Simulation summary

When the (Va_C + Va_Si) complex in 4H-SiC (4H polytype, charge -3, spin 1/2, on the hexagonal site of C and the quasi-cubic site of Si, about Cs symmetry, nucleus: Si with 3 C at 1.90 to 1.95 Å, 3.06 Å from the atom with the most spin, mean of 2 alike) is calculated with HSE (remark: the isotropic part lacks core polarization), the isotropic hyperfine interaction with the ²⁹Si nucleus is -60.3 MHz and the ²⁹Si anisotropic hyperfine parameter b (with A∥ = a + 2b) is -9.76 MHz.

We ran HSE on the Cr_Si defect in low quartz (SiO2) (charge -1, spin 3/2, about C2 symmetry, nucleus: Si with 4 O at 1.58 to 1.63 Å, 3.16 Å from the atom with the most spin, mean of 2 alike) (remark: the isotropic part lacks core polarization) and found that its isotropic hyperfine interaction with the ²⁹Si nucleus is -7.28 MHz and its ²⁹Si anisotropic hyperfine parameter b (with A∥ = a + 2b) is -0.87 MHz.

When the (C_N + Ge_Si) complex in β-Si3N4 (charge 0, spin 1/2, on the N site with 3 Si at a mean 1.73 Å, about Cs symmetry, nucleus: Si with 4 N at 1.72 to 1.75 Å, 3.45 Å from the atom with the most spin, mean of 2 alike) is calculated with r2SCAN on HSE06 geometries (remark: the isotropic part lacks core polarization), the isotropic hyperfine interaction with the ²⁹Si nucleus is 2.69 MHz and the ²⁹Si anisotropic hyperfine parameter b (with A∥ = a + 2b) is -0.49 MHz.

When the (Al_Si + Au_Si) complex in diamond cubic Si (charge -1, spin 1/2, about Cs symmetry, nucleus: Si with 3 Si at 2.34 to 2.37 Å and 1 Al at 2.43 Å, 4.49 Å from the atom with the most spin, mean of 2 alike) is calculated with HSE (remark: the isotropic part lacks core polarization), the isotropic hyperfine interaction with the ²⁹Si nucleus is -15.9 MHz and the ²⁹Si anisotropic hyperfine parameter b (with A∥ = a + 2b) is -3.49 MHz.

When a vacancy of O next to a vacancy of Si in Si2N2O (Cmc21) (charge -1, spin 1/2, about C1 symmetry, nucleus: Si with 1 O at 1.64 Å and 3 N at 1.69 to 1.76 Å, 1.69 Å from the atom with the most spin) is calculated with HSE (remark: the isotropic part lacks core polarization), the isotropic hyperfine interaction with the ²⁹Si nucleus is 32.7 MHz and the ²⁹Si anisotropic hyperfine parameter b (with A∥ = a + 2b) is -2.33 MHz.

We ran r2SCAN on HSE06 geometries on the (B_Ge + Va_Si) complex in zinc blende Si0.5Ge0.5 (an ordered alloy, charge 0, spin 1/2, about Cs symmetry, nucleus: Si with 4 Ge at 2.39 to 2.43 Å, 5.95 Å from the atom with the most spin, mean of 2 alike) (remark: the isotropic part lacks core polarization) and found that its isotropic hyperfine interaction with the ²⁹Si nucleus is -23.0 MHz and its ²⁹Si anisotropic hyperfine parameter b (with A∥ = a + 2b) is -4.15 MHz.